DFT results

* bare (111)-oriented iridium surface, surface Ir atom (bonded to 9 Ir, and to W of the adsorbate; level with the adsorbate-free surface's top heavy atom) beside reacted WCl6 (split into Cl5W (on Ir) and Cl (on Ir)), coverage 0.98 per nm²: r2SCAN ΔSCF on r2SCAN+rVV10 geometries (remark: its lab check passed, but had no case like this; other products may be lower) iridium 4f7/2 electron binding energy below the Fermi level after calibration against a single experimental peak 60.57 eV, Ir 4f7/2 core-level shift with respect to the substrate line -0.24 eV, initial-state component of the Ir 4f7/2 binding energy shift with respect to the substrate line -0.39 eV, Ir 4f7/2 XPS shift due to final-state effects, measured from the substrate's own peak 0.15 eV